Task: estimate the SevenNet-0 (machine-learned potential) result for the (110) surface of Co2GaGe (Fm-3m) (6.1 Å film).
Answer: surface formation energy 1.00 J/m^2

Q: What does vdW-DF3-opt2 give for the (100) surface of Cu2O3Zn (Pmmn) (5.9 Å film) (remark: doubtful: it includes the strain energy of another functional's geometry)?
A: The surface formation energy is 1.07 J/m^2.